Calculated properties

## Si₂H₆ on clean α-Al₂O₃(0001), adsorbed as the whole molecule, 0.73 per square nanometre
rev-vdW-DF2//r²SCAN+rVV10 results
remark: not checked against measurements; at best metastable, as a reacted form is lower in r2SCAN+rVV10
adsorption energy (negative if bound): -0.72 eV

## Ni(EtCp)2 adsorbed on Ni/Si-terminated NiSi(111)
RPBE//rev-vdW-DF2 results
remark: the same calculation in rev-vdW-DF2 missed its lab check
adsorption energy (negative if bound): -0.59 eV
formation energy (against Ni(s), CH4(g) and H2(g)): 16.42 eV

## Al(EtCp) adsorbed on Al-terminated RuAl(100)
RPBE//rev-vdW-DF2 results
remark: the same calculation in rev-vdW-DF2 missed its lab check
adsorption energy (negative if bound): -0.14 eV
formation energy (against Al(s), CH4(g) and H2(g)): 8.57 eV

## Mo(CO)₆ adsorbed on Mo(110) already carrying 9.1 NH adsorbates per square nanometre, slab area 1.75 × 10⁻¹⁴ cm² per cell
rev-vdW-DF2 results
remark: this method missed its lab check on clean surfaces
adsorption energy (negative if bound): -3.93 eV
change in adsorption energy from the clean surface (positive if weaker): 0.76 eV

## N2H4 adsorbed on Ge(100)-(2×1), with one H on each dimer atom, coverage 0.78 per nm², intact
RPBE-D3//r²SCAN+rVV10 results
remark: not checked against measurements
adsorption energy (negative if bound): -0.28 eV

## H2 adsorbed on Ru(0001) precovered with 2.5 chd per nm², 1.59 nm² cell, chd: 1,3-cyclohexadiene
optB88-vdW//rev-vdW-DF2 results
remark: the same calculation in rev-vdW-DF2 missed its lab check on clean surfaces; an adsorbed state may be short-lived
adsorption energy (negative if bound): -0.19 eV

## NH₃ on a fluorinated β-Ga₂O₃(010) slab with 2.9 terminal and 8.7 bridging F per square nanometre, adsorbed as the whole molecule, 0.73 per square nanometre
RPA+rSE@PBEsol//r²SCAN+rVV10 results
remark: not checked against measurements; the surface is metastable, as it has a lower form; a bond of the surface opens
adsorption energy (negative if bound): -2.06 eV

## adsorbed SiH₃Cl on hydroxylated anatase-TiO₂(001), 4.7 terminal OH/nm², adsorbed as the whole molecule, 0.78 per square nanometre
ωB97M-V//r²SCAN+rVV10 results
remark: not checked against measurements; partly dissociated, with a bond stretched by over 18%; the real surface's reconstruction is left out
adsorption energy (negative if bound): -0.71 eV

## SiMe4 adsorbed on a free monolayer of h-BN, adsorbed as the whole molecule, 0.74 per square nanometre
rev-vdW-DF2//r²SCAN+rVV10 results
remark: not checked against measurements
adsorption energy (negative if bound): -0.31 eV

## HBr on bare θ-TaN(0001) with an Ta outermost layer, adsorbed as the whole molecule, 1.12 per square nanometre
RPBE results
remark: the same calculation in r2SCAN+rVV10 missed its lab check; the surface is metastable, as it has a lower form; at best metastable, as a reacted form is lower in r2SCAN+rVV10
adsorption energy (negative if bound): -0.03 eV

## RuCpEt(CO)2 adsorbed on β-Si3N4(0001) with 6.0 F and 6.0 NH per nm², adsorbed as the whole molecule, 0.67 per square nanometre
HSE06-D3//r²SCAN+rVV10 results
remark: not checked against measurements
adsorption energy (negative if bound): -0.69 eV

## NiCp2 adsorbed on a free monolayer of MoS2, adsorbed as the whole molecule, 0.72 per square nanometre
HSE06-D3//r²SCAN+rVV10 results
remark: not checked against measurements
adsorption energy (negative if bound): -0.67 eV

## H₂O₂ on unpassivated MgO(100), adsorbed as the whole molecule, 0.71 per square nanometre
HSE06-D3//r²SCAN+rVV10 results
adsorption energy (negative if bound): -1.02 eV

## Si(nPr)(OMe)3 adsorbed on bare RuO2(110), coverage 0.85 per nm², intact
rev-vdW-DF2 results
remark: the same calculation in r2SCAN+rVV10 missed its lab check
adsorption energy (negative if bound): -2.50 eV

## ZnCl₂ on Rh(111) with 11.9 preadsorbed Zn atoms per nm², slab area 1.01 × 10⁻¹⁴ cm² per cell
RPBE//rev-vdW-DF2 results
remark: the same calculation in rev-vdW-DF2 missed its lab check on clean surfaces; the surface itself rearranges; an adsorbed state may be short-lived
adsorption energy (negative if bound): -1.74 eV

## NH₃/monoclinic WO₃(001) adsorption system, bare surface, adsorbed as the whole molecule, 0.92 per square nanometre
HSE06-D3//r²SCAN+rVV10 results
adsorption energy (negative if bound): -1.40 eV